## amorphous InGaZnO4, In atom (with a share of the trapped electrons; neighbours O at 2.11, 2.18, 2.49 and 2.52 Å; nearest metal Ga at 2.72 Å; 3.25 Å from the defect) at interstitial H (charge -1; as a hydroxyl; nearest metals Ga at 2.6 Å, Zn at 2.6 Å, Zn at 2.7 Å, In at 3.0 Å and Ga at 3.2 Å)
DFT (r2SCAN) results
remark: not checked against measurements; a learned potential made the glass; it may ionize in a larger cell; metals trap two of the electrons, and in HSE06 such forms are almost never as stable as charge +1; includes a lasting rearrangement of the glass; without the cell's charged background, about 0.2 eV higher per unit of positive charge; with the core hole its sign may differ
initial-state In 1s core-level binding energy shift relative to the In average in the defect-free film: -0.06 eV
In 1s binding energy shift in the initial-state approximation, relative to the same atom without the defect: -0.34 eV